Simulation summary

At the r2SCAN+rVV10 level, the band of the antisymmetric deformation of CH3 bonded to N (4 modes per cell) at the reacting site after the step O-H* + SiMe3(NMe2) → O-SiMe2(NMe2)* + CH4 on amorphous SiO2 with 4.1 OH per nm² (1.5 nm² cell) (remark: not checked against measurements; one small patch, and a learned potential made the glass; noisy force constants; the product may have lower forms) shows an infrared intensity per cell for polarization perpendicular to the surface of 9.4 km/mol.